Calculated properties

Q: What does r2SCAN meta-GGA give for Ho6AsP4 (Cmcm) (remark: 4f moments left out)?
A: The maximum local magnetic moment is 0.06 μB, the saturation magnetization is 0.00 T and the magnitude of the spin polarisation of the Fermi-level density of states is 0.00 %.

Task: estimate the r²SCAN+rVV10 result for Ba5CuAs3 (P63/mcm).
Answer: ΔE_f -1.05 eV per atom